Calculated properties

Boltzmann equation in r²SCAN+rVV10 run on CsCuZrS₃ (Cmcm, no. 63), temperature: 300 finished: orientation-averaged phonon thermal conductivity at 300 K from r²SCAN Boltzmann transport calculations = 3.11 W/m-K, lattice thermal conductivity along the least conductive direction at 300 K (BTE, r2SCAN) = 1.15 W/m-K, ratio of maximum to minimum directional lattice thermal conductivity at 300 K from the Boltzmann transport equation with the r2SCAN functional = 4.15, mean relative phonon linewidth at 300 K (dispersion-corrected r2SCAN) = 2.6 %, proportion of κ_lat due to interband phonon tunnelling at 300 K (r2SCAN with vdW interactions) = 5.84 %
Boltzmann equation in r²SCAN+D4 run on La2RhBr2 (P-3m1), temperature: 300 (remark: without scattering by electrons; metallic, and in good metals electrons carry most of the heat; the lattice part leaves out scattering by electrons, so may be too high) finished: orientation-averaged phonon thermal conductivity at 300 K from r²SCAN Boltzmann transport calculations = 1.34 W/m-K, lattice thermal conductivity along the least conductive direction at 300 K (dispersion-corrected r2SCAN) = 0.413 W/m-K, ratio of maximum to minimum directional lattice thermal conductivity at 300 K from the Boltzmann transport equation with the r2SCAN functional = 4.35
Boltzmann equation in r²SCAN run on ZnGeAsP (Cc, no. 9), temperature: 300 finished: orientation-averaged phonon thermal conductivity at 300 K from r²SCAN Boltzmann transport calculations = 22.40 W/m-K, smallest principal value of the lattice thermal conductivity tensor at 300 K calculated with the r²SCAN functional = 21.13 W/m-K, κ_ph anisotropy (most conductive over least conductive direction) at T = 300 K in r2SCAN = 1.13, mean phonon Γ/ω (r2SCAN, 300 K) = 0.7 %, relative coherence contribution to the lattice thermal conductivity at 300 K (BTE, r2SCAN) = 0.00 %
Boltzmann equation in r²SCAN run on Zn₂V₂O₇ (P2₁/c, no. 14), temperature: 300, grain: 50 finished: orientation-averaged phonon thermal conductivity at 300 K from r²SCAN Boltzmann transport calculations = 3.15 W/m-K, lattice thermal conductivity along the least conductive direction at 300 K (BTE, r2SCAN) = 2.56 W/m-K, ratio of maximum to minimum directional lattice thermal conductivity at 300 K from the Boltzmann transport equation with the r2SCAN functional = 1.37, average phonon linewidth-to-frequency ratio at 300 K from the Boltzmann transport equation with r2SCAN = 3.19 %, relative coherence contribution to the lattice thermal conductivity at 300 K (BTE, r2SCAN) = 19.83 %, average lattice thermal conductivity at 300 K for a grain size of 50 nm (r2SCAN) = 2 W/m-K
Boltzmann equation in r²SCAN run on HgZn₂Se₃ (Cc, no. 9), temperature: 300 finished: orientation-averaged phonon thermal conductivity at 300 K from r²SCAN Boltzmann transport calculations = 1.61 W/m-K, lattice thermal conductivity along the least conductive direction at 300 K (BTE, r2SCAN) = 1.37 W/m-K, ratio of maximum to minimum directional lattice thermal conductivity at 300 K from the Boltzmann transport equation with the r2SCAN functional = 1.32, average phonon linewidth-to-frequency ratio at 300 K from the Boltzmann transport equation with r2SCAN = 3.26 %, relative coherence contribution to the lattice thermal conductivity at 300 K (BTE, r2SCAN) = 8.68 %
Boltzmann equation in r²SCAN run on BaLaCuS₃ (Pnma, no. 62), temperature: 300 finished: orientation-averaged phonon thermal conductivity at 300 K from r²SCAN Boltzmann transport calculations = 1.91 W/m-K, lattice thermal conductivity along the least conductive direction at 300 K (BTE, r2SCAN) = 1.70 W/m-K, ratio of maximum to minimum directional lattice thermal conductivity at 300 K from the Boltzmann transport equation with the r2SCAN functional = 1.32, mean phonon Γ/ω (r2SCAN, 300 K) = 3.7 %, wave-like tunneling fraction of the lattice thermal conductivity at 300 K calculated with r2SCAN = 11.72 %
Boltzmann equation in r²SCAN+rVV10 run on CaPb3Te4 (R-3m), temperature: 300 finished: orientation-averaged phonon thermal conductivity at 300 K from r²SCAN Boltzmann transport calculations = 1.03 W/m-K, lattice thermal conductivity along the least conductive direction at 300 K (BTE, r2SCAN) = 1.03 W/m-K, ratio of maximum to minimum directional lattice thermal conductivity at 300 K from the Boltzmann transport equation with the r2SCAN functional = 1.03, average phonon linewidth-to-frequency ratio at 300 K from the Boltzmann transport equation with r2SCAN = 3.75 %, relative coherence contribution to the lattice thermal conductivity at 300 K (BTE, r2SCAN) = 18.68 %
Boltzmann equation in r²SCAN+rVV10 run on RhPBr₂ (C2/m, no. 12), temperature: 300 finished: orientation-averaged phonon thermal conductivity at 300 K from r²SCAN Boltzmann transport calculations = 7.12 W/m-K, lattice thermal conductivity along the least conductive direction at 300 K (dispersion-corrected r2SCAN) = 1.12 W/m-K, ratio of maximum to minimum directional lattice thermal conductivity at 300 K from the Boltzmann transport equation with the r2SCAN functional = 10.61, mean relative phonon linewidth at 300 K (dispersion-corrected r2SCAN) = 0.9 %, relative coherence contribution to the lattice thermal conductivity at 300 K (BTE, r2SCAN) = 1.00 %